Simulation summary

HSE06 hybrid DFT predicts that the Be-vacancy pair (Be(B)–V(B)) in h-BN (at the measured lattice, charge -1, spin 1/2, about C1 symmetry, nucleus: Be with 3 N at 1.58 to 1.75 Å, part of the defect, 2.77 Å from the atom with the most spin) has a principal ⁹Be hyperfine value (smallest in size) of 0.34 MHz, a principal ⁹Be hyperfine value (middle in size) of 0.75 MHz and a principal ⁹Be hyperfine value (largest in size) of -0.83 MHz.